Calculated properties

According to HSE06, Co$_{6}$Zn$_{3}$Si$_{2}$Ge in Cmmm has a lowest ω$_{opt}$(Γ) (< 0 if imaginary) of 144.3 1/cm.
At the PBEsol level, Mg$_{6}$CdZn in I4/mmm shows a lowest ω$_{opt}$(Γ) (< 0 if imaginary) of 77.26 1/cm, a 300 K lattice-scattering resistivity in the basal plane of 5.227 micro-ohm cm, a phonon contribution to the c-axis resistivity at 300 K of 5.150 micro-ohm cm, an electron-phonon coupling strength λ of 0.350 and a mean free path l$_{e}$ of conduction electrons at 300 K of 17.20 nm.